Calculated properties

With ωB97M-V/SMD//B3LYP-D4 with no outer waters, we obtain for the [VF$_5$(OH)]²⁻ dianion in the aqueous phase (octahedral, doublet) a HOMO energy of -9.593 eV, an E$_{LUMO}$ (possibly a diffuse state) of -0.222 eV, a continuum solvation free energy ΔG$_{solv}$ of -877.4 kJ mol⁻¹ and a dipole moment (origin at the center of mass) of 2.93 D.
With TASK on r2SCAN geometries, we obtain for MgZnO2 (Pmc21) with Zr on 3.12% of the Mg sites (6.6×10²⁰ cm⁻³) (ordered alloy, periodic array of neutral dopants, at the undoped r2SCAN lattice, no spin-orbit coupling) (remark: not checked against measurements) a penetration of the Fermi level into the conduction band of 1.028 eV.